First-principles data

## the reaction MoOCl4* → MoCl4* + O* on Mo(110) precovered with 5.3 NH per nm², 1.12 nm² cell
harmonic transition-state theory on RPBE//rev-vdW-DF2 results
remark: the layer rearranges into a higher form than its reference, and a lower one may exist; may be too fast, as any rise to the separated fragments isn't counted
base-10 logarithm of the reaction probability per incident gas molecule at 300 °C, if not blocked by the layer: 0.0

## reaction H2* → 2 H* on Al-terminated θ-CuAl2(001) precovered with 9.6 Cl per nm², 1.46 nm² surface supercell
harmonic transition-state theory on r2SCAN+rVV10//rev-vdW-DF2 results
remark: the same calculation in rev-vdW-DF2 missed its lab check on clean surfaces' barriers; the layer has a lower arrangement that the search missed; the saddle has no imaginary mode on a rigid slab; the surface itself rearranges; may include a further rebuilding of the surface; DFT didn't follow the whole path
base-10 logarithm of the reaction probability per incident gas molecule at 300 °C, if not blocked by the layer: -10.1

## elementary step RuO$_{4}$* → RuO$_{3}$* + O* on NH-covered Ru(0001) with 7.9 preadsorbed NH per nm², 1.02 nm² surface supercell
harmonic transition-state theory on optB88-vdW//rev-vdW-DF2 results
remark: the same calculation in rev-vdW-DF2 missed its lab check on clean surfaces' barriers; the layer rearranges into a higher form than its reference, and a lower one may exist; may be too fast, as any rise to the separated fragments isn't counted
base-10 logarithm of the reaction probability per incident gas molecule at 300 °C, if not blocked by the layer: 0.0

## decomposition of H$_{2}$O* to OH* + H* over Al/Ni-terminated NiAl(110) in the presence of preadsorbed atomic oxygen (10.7 atoms/nm²), 0.94 nm² surface supercell
harmonic transition-state theory on r2SCAN+rVV10//rev-vdW-DF2 results
remark: the same calculation in rev-vdW-DF2 missed its lab check on clean surfaces' barriers; the barrier may be too high, as the path starts above the reactants' lowest state; the surface itself rearranges; any barrier to entering the layer is left out
base-10 logarithm of the reaction probability per incident gas molecule at 300 °C, if not blocked by the layer: -0.1

## bond-breaking step C$_{2}$H$_{4}$* → CH$_{2}$CH* + H* on carbon-precovered iridium (111), 3.9 C nm⁻², 1.03 nm² surface supercell
harmonic transition-state theory on rev-vdW-DF2 results
remark: this method missed its lab check on clean surfaces' barriers; the search may have missed a lower arrangement of the layer; any barrier to entering the layer is left out
base-10 logarithm of the reaction probability per incident gas molecule at 300 °C, if not blocked by the layer: 0.0

## the reaction SiH3Cl* → SiH3* + Cl* on Si-terminated tetragonal MoSi2(112) precovered with 12.1 O per nm², 1.24 nm² cell
harmonic transition-state theory on optB88-vdW//rev-vdW-DF2 results
remark: the same calculation in rev-vdW-DF2 missed its lab check on clean surfaces' barriers; the layer has a lower arrangement that the search missed; the surface itself rearranges; may include a further rebuilding of the surface
base-10 logarithm of the reaction probability per incident gas molecule at 300 °C, if not blocked by the layer: -8.7

## reaction Rh(acac)(CO)2* → Rh(CO)2* + acac* on Rh(111) precovered with 10.2 O per nm², 1.57 nm² cell, acac: acetylacetonate
harmonic transition-state theory on rev-vdW-DF2 results
remark: this method missed its lab check on clean surfaces' barriers; a lower path may have been missed; any barrier to entering the layer is left out; may be too fast, as any rise to the separated fragments isn't counted
base-10 logarithm of the reaction probability per incident gas molecule at 300 °C, if not blocked by the layer: -2.2

## the reaction HCl* → Cl* + H* on Si-terminated CoSi2(111) precovered with 8.1 Cl per nm², 1.12 nm² cell
harmonic transition-state theory on RPBE//rev-vdW-DF2 results
remark: the barrier may be too high, as the path starts above the reactants' lowest state; the surface itself rearranges
base-10 logarithm of the reaction probability per incident gas molecule at 300 °C, if not blocked by the layer: -25.3

## elementary step SiH$_{2}$Cl$_{2}$* → SiHCl$_{2}$* + H* over Co/Si-terminated CoSi(100) with 20.5 Co adatoms per nm², 1.17 nm² surface supercell
harmonic transition-state theory on r2SCAN+rVV10//rev-vdW-DF2 results
remark: the same calculation in rev-vdW-DF2 missed its lab check on clean surfaces' barriers; the energy of spin polarization is rev-vdW-DF2's; the saddle is mainly another motion than the bond's breaking; the slab's lower magnetic state isn't used; further bonds break past the saddle
common logarithm of the reaction probability per molecule striking the surface from the gas at 300 °C: 0.0

## SiBr$_{2}$(ads) → SiBr(ads) + Br(ads) on TiSi$_{2}$(111) (C54 phase, Si termination, Si precoverage 17.6 nm⁻²), 1.36 nm² surface supercell
harmonic transition-state theory on r2SCAN+rVV10//rev-vdW-DF2 results
remark: the same calculation in rev-vdW-DF2 missed its lab check on clean surfaces' barriers; the layer has a lower arrangement that the search missed; the barrier may be far too high, as the path may not begin at the reactant's lowest pose; the surface itself rearranges; the layer rearranges into a lower form than its reference; the search may have missed a lower arrangement of the layer
common logarithm of the reaction probability per molecule striking the surface from the gas at 300 °C: 0.0